Hg7Cu in Fmmm, no. 69 (constrained to the Ag7Cu lattice) was studied in r²SCAN, where its minimum optical phonon frequency ω_min at the Γ point (imaginary modes negative) equals 16.33 cm^-1.
Within GGA-PBEsol, TiRu2CN2 in P-3m1, no. 164 is found to have a minimum optical phonon frequency ω_min at the Γ point (imaginary modes negative) of -299.2 cm^-1.
LiAgGa2Se3Te in P1 was studied in PET-MAD-S 1.6 (machine-learned potential), where its minimum optical phonon frequency ω_min at the Γ point (imaginary modes negative) equals 44.19 cm^-1.
Within r²SCAN, Ta2Ru in P4/mmm, no. 123 is found to have a minimum optical phonon frequency ω_min at the Γ point (imaginary modes negative) of 79.49 cm^-1.
YCuAu4 in R3m, no. 160 was studied in PET-MAD-S 1.6 (machine-learned potential), where its minimum optical phonon frequency ω_min at the Γ point (imaginary modes negative) equals 32.97 cm^-1.
NbCuSn in P63/mmc, no. 194 was studied in r²SCAN, where its minimum optical phonon frequency ω_min at the Γ point (imaginary modes negative) equals 72.16 cm^-1.
Within GGA-PBEsol, YPdZn4 in R3m, no. 160 is found to have a minimum optical phonon frequency ω_min at the Γ point (imaginary modes negative) of 74.38 cm^-1.
Within r²SCAN, Pd4Sn in Cmmm, no. 65 is found to have a minimum optical phonon frequency ω_min at the Γ point (imaginary modes negative) of 108.7 cm^-1.
Ag4Zn in Immm, no. 71 was studied in r²SCAN, where its minimum optical phonon frequency ω_min at the Γ point (imaginary modes negative) equals 47.77 cm^-1.
Within r²SCAN, RbC2O2 in C2/m, no. 12 (remark: doubtful: it relaxed to a cell whose proportions differ from the given one's by over 8%) is found to have a minimum optical phonon frequency ω_min at the Γ point (imaginary modes negative) of 73.49 cm^-1, a direction-averaged optical dielectric constant of 2.596 and an orientationally averaged refractive index in the long-wavelength limit of 1.611.
Within PET-OMat-S (machine-learned potential), CoNi2Cd3 in P4/mmm, no. 123 (constrained to the CoNi2Ga3 lattice) is found to have a minimum optical phonon frequency ω_min at the Γ point (imaginary modes negative) of 134.4 cm^-1.
HfSn2PtS8 in C2/m, no. 12 (-3% (100) biaxial strain) was studied in PET-OMAD-S (machine-learned potential), where its minimum optical phonon frequency ω_min at the Γ point (imaginary modes negative) equals -52.28 cm^-1.